Formula, Case, Theory, Remark, Result
(101) surface of α-cristobalite SiO2 with a single-silanol density of 4.9 nm⁻², "O atom (in Cl3H3HfO4Ta; bonded to H, Ta and Hf) of the adsorbed product of the step Ta-O-H* + HfCl4 → Ta-O-HfCl3* + HCl (earlier: TaCl5 binds at O-H and loses Cl as HCl, then H2O replaces the grafted group's Cl with OH, releasing HCl (four times)), adsorbed at an areal density of 0.61/nm²", PBEsol ΔSCF on r2SCAN+rVV10 geometries, "its lab check passed, but had no case like this; the product may have lower forms", "O 1s BE (vs. E_vac of the adsorbate-free surface, one-point calibration to experiment) 538.21 eV; O 1s core-level shift with respect to the substrate line 0.27 eV"
F_O defect in amorphous InGaZnO4 with a low mass density of 5.53 g cm⁻³, "O site with original O–In bond lengths of 2.13, 2.16, 2.22 and 2.34 Å, EF at the CBM, referenced to ½F2 and ½O2", HSE06 (relaxed in HSE06), a learned potential made the glass; not checked against measurements; one site in one model, charged-state formation energy (q = +1) -0.63 eV